DFT results

Crystal  Space group  System  Functional  Remark  Result
VTiO4  P21/m, No. 11  Br incorporated on the O sublattice (Br_O) (site 4 of 4), 1/16 substitution  HISS  -  calculated energy gap between occupied and unoccupied states 3.373 eV; net spin magnetization integrated over the cell 5 μ_B; largest single-site spin moment (m_max) 1.574 μ_B
Cu2UP2O10  C2/m, No. 12  neutral O vacancy (V_O) (site 1 of 4), periodic cell with 30 atoms  HISS  -  calculated energy gap between occupied and unoccupied states 1.811 eV; net spin magnetization integrated over the cell 0.000 μ_B; largest single-site spin moment (m_max) 0.817 μ_B
IrZrScMg  F-43m, No. 216  Ti incorporated on the Sc sublattice (Ti_Sc), dopant: Ti, 12.5%  HSE06  -  calculated energy gap between occupied and unoccupied states 0.000 eV
Ga6P2As3Sb  Pmm2, No. 25  Cd incorporated on the Ga sublattice (Cd_Ga) (site 1 of 4), 1/12 substitution  AM05  -  calculated energy gap between occupied and unoccupied states 0.000 eV
Cd3Pb4SeTe6  C2/m, No. 12  Sn incorporated on the Pb sublattice (Sn_Pb) (next to 2 Se and 4 Te), dopant: Sn, 12.5%  r2SCAN  -  calculated energy gap between occupied and unoccupied states 0.119 eV
Ge6SSe3Te2  P3m1, No. 156  neutral Te vacancy (V_Te) (site 2 of 2), periodic cell with 36 atoms  HSE06  -  calculated energy gap between occupied and unoccupied states 0.000 eV
IrSr3O6  R-3, No. 148  -  HSE06  not the ground state; doubtful: two programs disagree under PBEsol  calculated energy gap between occupied and unoccupied states 1.980 eV; largest single-site spin moment (m_max) 1.493 μ_B
Hf3SSe2Te3  -  neutral Se-on-S antisite defect (Se_S) in a sheet, periodic cell with 36 atoms  HSE06  -  calculated energy gap between occupied and unoccupied states 0.098 eV
AsP  -  Ge substituting for As in a sheet, 25% Ge  r2SCAN+D3(BJ)-ATM  -  calculated energy gap between occupied and unoccupied states 0.000 eV
In2ZnSe4  -  2D sheet  r2SCAN+D3(BJ)  -  calculated energy gap between occupied and unoccupied states 0.000 eV
PdRb2N2O4Cl2  Cmce, No. 64  neutral Cu interstitial (Cu_i), periodic cell with 44 atoms  HSE06  -  calculated energy gap between occupied and unoccupied states 1.118 eV; net spin magnetization integrated over the cell 1 μ_B; largest single-site spin moment (m_max) 0.267 μ_B
cinnabar-type HgSe  -  Ge incorporated on the Se sublattice (Ge_Se), 1/12 substitution  rev-vdW-DF2  -  calculated energy gap between occupied and unoccupied states 0.157 eV
HfGaCr3Se8  R3m, No. 160  neutral Cr vacancy (V_Cr), periodic cell with 26 atoms  r2SCAN  -  calculated energy gap between occupied and unoccupied states 0.000 eV
SnCdAg2S3Se  Cm, No. 8  Zn incorporated on the Ag sublattice (Zn_Ag), 1/8 substitution  HSE06  -  calculated energy gap between occupied and unoccupied states 0.000 eV
Cu4P3Se4  P-1  S substituting for P (site 2 of 3), 1 in 12  DD-r2SCANH  -  calculated energy gap between occupied and unoccupied states 1.066 eV; net spin magnetization integrated over the cell 1 μ_B; largest single-site spin moment (m_max) 0.440 μ_B
UCs2Br6  Fm-3m, No. 225  neutral Cs vacancy (V_Cs), periodic cell with 36 atoms  PBEsol0  -  calculated energy gap between occupied and unoccupied states 1.724 eV; net spin magnetization integrated over the cell 7 μ_B; largest single-site spin moment (m_max) 1.849 μ_B
SnGeO2  P4/nmm, No. 129  neutral Sn self-interstitial (Sn_i), periodic cell with 32 atoms  r2SCAN  -  calculated energy gap between occupied and unoccupied states 0.000 eV
Ga3In2P3As2  Cm, No. 8  -  LDA  -  calculated energy gap between occupied and unoccupied states 0.000 eV
SrV2P4O14  P-1  Cl substituting for O (site 5 of 7), 1 in 28  PBE0  -  calculated energy gap between occupied and unoccupied states 2.179 eV; net spin magnetization integrated over the cell 9 μ_B; largest single-site spin moment (m_max) 2.357 μ_B
GaIn2Ag3Se6  C2, No. 5  Zn incorporated on the In sublattice (Zn_In) (site 1 of 3), 1/4 substitution  HSE06  -  calculated energy gap between occupied and unoccupied states 0.000 eV
Sn7Ge7Si2  P3m1, No. 156  Pb incorporated on the Ge sublattice (Pb_Ge) (site 3 of 7), 1/21 substitution  r2SCAN+rVV10  -  calculated energy gap between occupied and unoccupied states 0.000 eV
Zn5Cd3O8  P3m1, No. 156  Al incorporated on the Zn sublattice (Al_Zn) (site 5 of 5), 1/15 substitution  SOGGA  -  calculated energy gap between occupied and unoccupied states 0.000 eV
Ga4In2P5Sb  Cm, No. 8  neutral Ga vacancy (V_Ga) (site 4 of 4), periodic cell with 36 atoms  HSE06  -  calculated energy gap between occupied and unoccupied states 0.000 eV
Mn3B2O6  Pnnm, No. 58  N incorporated on the O sublattice (N_O) (site 2 of 2), 1/24 substitution  r2SCAN  not the ground state  calculated energy gap between occupied and unoccupied states 0.672 eV